Computed values

AlPGeS in P3m1, trigonal | PET-OMAD-S+D3(BJ) (machine-learned potential) (remark: without LO-TO splitting) | highest optical phonon frequency at Γ 456 cm-1
CoNi4Ag3 in P4mm, tetragonal | PET-OMat-S (machine-learned potential) | incompressibility 136 GPa
Ti4WCu3 in P4/mmm, tetragonal, biaxial ε∥ = -4.5%, (100) plane | DFT-PBEsol | DOS within ~0.2 eV of EF 1.240 states/eV per atom | degree of spin polarisation around EF 1.64 % | maximum spin magnetic moment on a single atom 0.327 μB | ΔE vs. the undeformed cell 24.80 meV/atom | average in-plane stress (tensile positive) -4.340 GPa
GdTlS2 in R-3m | MS-B86bl | average volume per atom 27.3 Å^3/atom
VMnIr2 in P4/mmm, tetragonal | DFT-PBEsol (remark: doubtful) | elastic constant C12 197.5 GPa | elastic constant C13 220.5 GPa | elastic constant C33 453.7 GPa | elastic constant C44 212.7 GPa | maximum spin magnetic moment on a single atom 2.076 μB | polycrystalline Poisson's ratio ν (Hill average) 0.252
Cd2Gd in Fd-3m, cubic | SevenNet-0 (machine-learned potential) | longitudinal sound speed in the polycrystalline material 2.705 km s⁻¹ | polycrystalline transverse sound velocity 1.284 km s⁻¹ | Debye temperature (elastic) 147.5 K
Ca2CoCuO4 in Immm, Immm order with 100% unlike pairs | DFT-PBEsol | theoretical band gap 0.00 eV
Ge3Bi2Se6 in R3m, rhombohedral, external pressure of 1 GPa | r2SCAN+rVV10 | a-axis length 3.946 Å | c lattice constant 60.97 Å | density ρ 6.724 g/cm^3 | mean nearest-neighbor separation 2.733 Å | minimum first-shell coordination distance d_min of Se 2.604 Å | longest Se–X distance (X = first-shell neighbor) 3.125 Å
Ni2Pd2Au3In2 in P1, triclinic, ordered Cm structure | DFT-HSE06 | theoretical band gap 0.00 eV
Mn3CoNi4 in P4/mmm, tetragonal | WC | DOS within ~0.2 eV of EF 1.270 states/eV per atom | degree of spin polarisation around EF 16.07 % | maximum spin magnetic moment on a single atom 1.731 μB
MnCoZn2 in I4/mmm, tetragonal, external pressure of 3 GPa | WC | magnetic moment per atom 1.07 Bohr magnetons per atom
Cu2Al in I4/mmm, tetragonal | DFT-HSE06 | average volume per atom 12.7 Å^3/atom